Calculated properties

formula; theory; ΔE_v (CaTiO3 relative to LiTaO3) [eV]; ΔE_c (CaTiO3 relative to LiTaO3) [eV]
Pnma CaTiO3(100) on R3c LiTaO3(11-20); r2SCAN+rVV10 with HSE06 band edges; 0.206; -1.11